Within transition-state theory on optB88-vdW//r2SCAN+rVV10 (no better than guessing on published processes), the initial uptake of tetraisopropoxohafnium after the inhibitor aniline (100 Pa; a layer with a one-molecule gap in each cell wherever it stays) on Cu(111) (clean) vs. a-SiO2 (4.1 OH nm⁻²) (precursor pressure of 10 Pa) (remark: r2SCAN+rVV10 missed its lab check on sticking probabilities; first steps on ideal surfaces, not a film's selectivity; one patch of a glass that a learned potential made; the limits are for a further step that takes 1 s or no time; the slab has a lower form; this approach missed its lab check on selectivity; uptake on Cu(111) is rough) is found to have a lower bound on the base-10 logarithm of the uptake rate on Cu(111) relative to SiO2 at 250 °C of -1.0, a lower bound on the base-10 logarithm of the uptake rate on Cu(111) relative to SiO2 at 350 °C of -2.1, an orders of magnitude by which uptake on Cu(111) is faster than on SiO2 at 250 °C, upper limit of 0.0 and an orders of magnitude by which uptake on Cu(111) is faster than on SiO2 at 350 °C, upper limit of -0.1.